Q: What does HSE06+D3(BJ) give for a neutral Se_{Sn} center in YSnSe2O (P4/nmm) (30-atom simulation cell, with respect to the elemental phases) (remark: doubtful: it includes the strain energy of another functional's geometry)?
A: The defect formation energy is 1.76 eV.

Q: What does GGA-PBEsol give for a neutral Ca-on-Mg antisite in Ca5Mg (P-62m) (36-atom cell)?
A: The electronic DOS in a window of about ±0.4 eV centered on the Fermi energy is 1.235 states/eV per atom.